{"compound": "AgIr₃Sc₄", "space_group": "P4/mmm, no. 123", "method": "r²SCAN", "colour CIELAB (L*)": 76, "colour CIELAB (a*)": 4, "colour CIELAB (b*)": 19, "colour CIELAB (C*)": 19}
{"compound": "O₁₂PbY₆", "space_group": "P1̄, no. 2", "method": "r²SCAN shifted to the HSE06 gap", "refractive index at 589 nm (at 35° from c)": 2.33, "refractive index at 589 nm (at 41° from b)": 2.45, "refractive index at 589 nm (at 33° from a)": 4.14}
{"compound": "IrPdSb4", "space_group": "P21/c", "method": "r²SCAN", "absorption of a small sphere in water (400 to 700 nm) [μm²/μm³]": 11, "absorption of a small sphere in water (700 to 1350 nm) [μm²/μm³]": 4.0}
{"compound": "AlGaPtRu", "space_group": "Pmmm, no. 47", "method": "r²SCAN", "states at Fermi level with spin-orbit coupling [per eV per atom]": 0.18}
{"compound": "AtO₁₂Y₆", "space_group": "R3̄, no. 148", "method": "r²SCAN", "energy of formation [eV/atom]": -3.18}
{"compound": "V2O5", "space_group": "Pnma", "method": "r²SCAN+rVV10 shifted to the HSE06 gap", "refractive index at long wavelengths": 2.22, "electronic permittivity": 4.93, "refractive index at 589 nm": 2.31, "birefringence at long wavelengths": 0.117, "birefringence at 589 nm": 0.126, "Abbe number": 17, "measured": "V2O5 (Pmmn): refractive index = 2.42, electronic permittivity = 4"}
{"compound": "Ca₂MgO₆Rh", "space_group": "P2₁/c, no. 14", "method": "r²SCAN", "energy above hull [meV/atom]": 23, "cohesive energy [eV/atom]": 5.03, "density [g/cm³]": 4.43}
{"compound": "Fe₂NiO₂₄P₆V₃", "space_group": "P1, no. 1", "method": "r²SCAN+U", "elastic constant (C45) [GPa]": -11.6, "elastic constant (C46) [GPa]": -1.4, "elastic constant (C56) [GPa]": 5.3}